Calculated properties

[r2SCAN+rVV10] MgHg2Se3 (space group Imm2), (100) surface: surface formation energy = 0.4 J/m^2
[r²SCAN] Ba₄Pd₃ (space group #220), (110) slab: surface formation energy = 0.5 J/m^2
[r2SCAN+rVV10] Bi2AsSe (space group R-3m), (0001) surface: surface formation energy = 0.3 J/m^2
[r²SCAN] WReB (space group Fmmm), (021) surface: surface formation energy = 3.3 J/m^2
[r²SCAN] CaPd₄P₃ (space group #62), (410) slab: surface formation energy = 0.8 J/m^2
[r²SCAN] Cs₃FeO₃ (space group #14), (10-1) slab: surface formation energy = 0.2 J/m^2
[r²SCAN] In2SiTe6 (space group C2/c), (22-1) surface (remark: perhaps lowered by a distortion): surface formation energy = 0.2 J/m^2
[r²SCAN] Li₂Cd₂O₃ (space group #12), (001) slab: surface formation energy = 0.6 J/m^2